low-density a-InGaZnO<sub>4</sub> (ρ = 5.24 g/cm³), O atom (bonded to 1 In and 2 Ga; 2.95 Å from the defect) at interstitial H (charge +1; as a hydroxyl; nearest metals Ga at 2.4 Å, Zn at 2.4 Å, In at 3.1 Å, Ga at 3.3 Å and Ga at 3.3 Å) by HSE06 on r2SCAN geometries (remark: such values missed their lab check; a learned potential made the glass) -> ¹⁷O quadrupolar coupling constant C_Q 4.86 MHz